Calculated properties

According to r2SCAN, Sr₃Ag₃Zn in C2/m, #12 has a cell volume per atom of 29 Å^3/atom.

At the r2SCAN+U level, YbMn₂SbO₆ in P2₁/c, #14 shows a cell volume per atom of 12 Å^3/atom.

According to r2SCAN, Ti₂WNi in P4/mmm, #123 has a cell volume per atom of 15 Å^3/atom.

According to r2SCAN, Ba₂PdAu₃Ga₄ in P4̄m2, #115 has a cell volume per atom of 22 Å^3/atom.